Simulation summary

| Compound | Space group | System | Method | Remark | EA [eV] | experiment |
|---|---|---|---|---|---|---|
| lithium azide (LiN₃) | C2/m | (010)-oriented surface, thickness t = 8.2 Å | TASK | - | 0.98 | - |
| (11-20) RbSnInCl₆ surface | P312 | thickness t = 10.6 Å | HISS | - | 3.09 | - |
| Hg2SeTe | Pmn21 | (100) surface, 13.4 Å film | HSE06 hybrid DFT | - | 4.46 | - |
| W2Se3Te | - | S substituting for Se (site 1 of 3) in a sheet, 5.56% S | HSE03 | doubtful: differences from other cells or methods may come from unequal k-meshes, smearings or other settings | 5.06 | - |
| (010) CaYCuTe₃ surface | P2₁/m | thickness t = 8.4 Å | HSE12s | - | 3.29 | - |
| AgCl | - | (001)-oriented film, ~8 Å thick | HSE06 hybrid DFT | - | 3.72 | - |
| (010) Tl₅F₃Br₂ surface | C2/m | thickness t = 8.6 Å | HSE06 hybrid DFT | - | 2.21 | - |
| InBP2 | P3m1 | (11-20) surface, 3.6 Å film | GGA-PBEsol | - | 4.32 | - |
| (11-20) rh-In₂O₃ surface | - | thickness t = 5.5 Å | PBEsol+D3 | - | 5.41 | In2O3 (Ia-3): electron affinity = 4.5 eV |
| (100) SrSnS₂ surface | P2₁/m | thickness t = 8.4 Å | optB86b-vdW | - | 3.27 | - |
| (010) InAlSe₂ surface | P-1 | thickness t = 15.1 Å | HSE06 hybrid DFT | - | 3.94 | - |
| (010) Lu₂S₂Te surface | Immm | thickness t = 10.4 Å | DFT-LDA | - | 3.90 | - |